DFT results

Ca2Cu3O4Br2 (space group I4/mmm, No. 139) was studied in r2SCAN+U, where its mean Bader charge (Ca) equals 1.60 e, its mean Bader charge (Cu) equals 1.13 e, its mean Bader charge (O) equals -1.25 e and its mean Bader charge (Br) equals -0.80 e.
Within r2SCAN+rVV10, Y2Se3 (space group C2/c, No. 15) is found to have a mean Bader charge (Y) of 1.96 e and a mean Bader charge (Se) of -1.31 e.
spinel HgIn2S4 was studied in r2SCAN, where its mean Bader charge (Hg) equals 0.64 e, its mean Bader charge (In) equals 1.46 e and its mean Bader charge (S) equals -0.89 e.
NiIr5Zn6 (space group Cmmm) was studied in r2SCAN, where its mean Bader charge (Ni) equals 0.01 e, its mean Bader charge (Ir) equals -0.68 e and its mean Bader charge (Zn) equals 0.57 e.
Within r2SCAN, Y3Pd4Al2 (space group C2/m, No. 12) is found to have a mean Bader charge (Y) of 1.69 e, a mean Bader charge (Pd) of -1.86 e and a mean Bader charge (Al) of 1.17 e.
La2Pt4Ga3Bi (space group P-4m2) was studied in r2SCAN, where its mean Bader charge (La) equals 1.69 e, its mean Bader charge (Pt) equals -1.23 e, its mean Bader charge (Ga) equals 0.44 e and its mean Bader charge (Bi) equals 0.24 e.
C9H13Cl2CuN3 (space group P-1) was studied in r2SCAN+rVV10, where its mean Bader charge (N) equals -1.23 e, its mean Bader charge (H) equals 0.14 e, its mean Bader charge (Cu) equals 1.06 e, its mean Bader charge (C) equals 0.26 e and its mean Bader charge (Cl) equals -0.72 e.
Within r2SCAN, Sr4Au7Sn9 (space group P-4m2) is found to have a mean Bader charge (Sr) of 1.46 e, a mean Bader charge (Au) of -1.06 e and a mean Bader charge (Sn) of 0.18 e.
Within r2SCAN, Na2CuAsS4 (space group I-4, No. 82) is found to have a mean Bader charge (Na) of 0.87 e, a mean Bader charge (Cu) of 0.56 e, a mean Bader charge (As) of 1.13 e and a mean Bader charge (S) of -0.86 e.
Fe2Rh9Zn (space group P4/mmm, No. 123) was studied in r2SCAN, where its mean Bader charge (Fe) equals 0.79 e, its mean Bader charge (Rh) equals -0.24 e and its mean Bader charge (Zn) equals 0.53 e.
Zr3PtO (space group Cmcm) was studied in r2SCAN, where its mean Bader charge (Zr) equals 1.35 e, its mean Bader charge (Pt) equals -2.54 e and its mean Bader charge (O) equals -1.52 e.
CaMg5Pd6 (space group P2/m, No. 10) was studied in r2SCAN, where its mean Bader charge (Ca) equals 1.29 e, its mean Bader charge (Mg) equals 1.57 e and its mean Bader charge (Pd) equals -1.52 e.